Calculated properties

* RbScP2S6 (Fdd2): r2SCAN+rVV10 mean Bader charge (Rb) 0.84 e, mean Bader charge (Sc) 1.87 e, mean Bader charge (P) 1.31 e, mean Bader charge (S) -0.89 e
* SnMnCu₂Se₂S₂ (C2): r2SCAN meta-GGA mean Bader charge (Cu) 0.49 e, mean Bader charge (Mn) 1.16 e, mean Bader charge (Sn) 1.36 e, mean Bader charge (Se) -0.80 e, mean Bader charge (S) -0.95 e
* GdInI (P-3m1): r2SCAN+rVV10 mean Bader charge (Gd) 1.59 e, mean Bader charge (In) -0.88 e, mean Bader charge (I) -0.71 e
* AgPt₄Pd₂ (C2/m): r2SCAN meta-GGA mean Bader charge (Pd) 0.07 e, mean Bader charge (Pt) -0.09 e, mean Bader charge (Ag) 0.24 e